First-principles data

Task: estimate the r²SCAN result for Sr2InSi (space group Amm2).
Answer: lattice parameter a 4.433 Å, cell length b 4.812 Å, length of lattice vector c 12.03 Å, mass density 4.119 g/cm3 and average nearest-neighbor distance 3.071 Å

Q: What does HSE12s give for Ag3TiF7 (space group R3m) (+2% uniaxial strain along [11-20])?
A: The computed band-gap energy is 3.80 eV.

Q: What does HSEsol give for ε-TaN (space group P-62m)?
A: The mean density of states in a window of roughly ±0.2 eV centred on EF is 0.066 states/eV per atom.

Task: estimate the r²SCAN result for CrCu2Pd (space group P4/mmm).
Answer: ΔEf -0.01 eV per atom

Q: What does rev-vdW-DF2 give for ScNiSi (space group P-62m)?
A: The mean density of states in a window of roughly ±0.2 eV centred on EF is 0.376 states/eV per atom.

Q: What does PET-OMat-S (machine-learned potential) give for Ba2ZrFeO6 (space group Fm-3m)?
A: The volume is 14.1 A^3/atom.

Q: What does r²SCAN give for InAl4BSb6 (space group P3m1)?
A: The mass density is 4.670 g/cm3, the average nearest-neighbor distance is 2.593 Å, the lattice parameter a is 4.315 Å, the length of lattice vector c is 21.26 Å and the mean radius of the first coordination shell around the antimony site is 2.637 Å.

Q: What does LDA give for La4S2TeSeH4 (space group C2/m)?
A: The hole effective mass (harmonic mean over directions) is 0.547 m_e and the ΔE_mix vs. P-3m1 La2SSeH2 and P-3m1 La2STeH2 is 11.84 meV/atom.